TiCl2 (titanium(II) chloride), isolated sheet by PBEsol => ionization potential 4.18 eV
MgCd4Se2Te3 (R3m), (11-20) surface, 8.9 Å film by LDA => ionization potential 5.66 eV
ZrS2Br2 (P-1), sheet, 4 layers by r²SCAN+D3(BJ)-ATM => ionization potential 6.29 eV
monoclinic Bi1 P1 Sr2 Zn1 (010) (P2_1/m, monoclinic), 6.7 Å film by HSE06 => ionization potential 4.06 eV
monoclinic O4 Sb1 Sc1 (001) (P2_1/c, monoclinic), 7.9 Å film by HISS => ionization potential 8.54 eV
orthorhombic Al3 As5 B1 Ga1 (010) (Imm2, orthorhombic), 7.7 Å film by LDA => ionization potential 5.03 eV
CaZrO3 (calcium zirconium trioxide), slab model of the (010) surface, about 10 Å thick (on the ordered crystal's own axes), with Sr for the outermost Ca by HISS => ionization potential 3.59 eV
Lu2O3 (R-3c), (0001) surface, 4.9 Å film by r2SCAN => ionization potential 3.48 eV
orthorhombic Cs1 Cu1 Se1 (100) (Cmcm, orthorhombic), 5.4 Å film by r2SCAN => ionization potential 1.94 eV
16H polytype of CdI2 (P63mc), sheet, 2 layers by r²SCAN+rVV10 => ionization potential 6.67 eV
LaH2I (P-3m1), sheet, 2 layers by r²SCAN+D3(BJ)+SOC => ionization potential 6.30 eV
CaOCl (C2/m), sheet, 3 layers by HSE06+D3 => ionization potential 8.43 eV
tetragonal In1 O8 V2 Y1 (100) (I-4m2, tetragonal), 7.0 Å film by PBEsol => ionization potential 7.38 eV
orthorhombic As2 Ga2 In1 Sb1 (100) (Imm2, orthorhombic), 8.4 Å film by PBEsol => ionization potential 4.76 eV
orthorhombic Ca1 Se4 Y2 (110) (Imma, orthorhombic), 5.8 Å film by r²SCAN+rVV10 => ionization potential 5.61 eV
In1 Sb1 Se3, neutral antisite Sb on the In sublattice (Sb_{In}) in a sheet, 35-atom cell by r2SCAN (remark: doubtful) => ionization potential 5.49 eV